Computed values

TiRuNiSi3 (Pm, monoclinic) was studied in GGA-PBEsol, where its mean distance from the Ti site to its 6 nearest neighbours equals 2.595 Å.
SeO2 (Pmc21, orthorhombic) (biaxial ε∥ = +2%, (010) plane) was studied in rev-vdW-DF2 (remark: doubtful: it relaxed to a cell whose proportions differ from the given one's by over 8%), where its onset of strong absorption (10 per μm) equals 3.724 eV, its reflectance at 589 nm equals 16.42 %, its refractive index at 589 nm equals 2.363, its extinction coefficient at 589 nm equals 0.000, its refractive index at 193 nm equals 1.750 and its extinction coefficient at 193 nm equals 1.533. Experimentally, unstrained SeO2 (P42/mbc) has a refractive index of 1.76 (at 589 nm).
Ta5W2 (I4/mmm, tetragonal) was studied in PET-OMat-S (machine-learned potential) (remark: without LO-TO splitting), where its highest zone-center phonon frequency equals 181 cm⁻¹.
Within BLYP, CsHgTlCl6 (P312, trigonal) (remark: doubtful) is found to have a hole mass (harmonic mean over directions) of 4.839 m_e.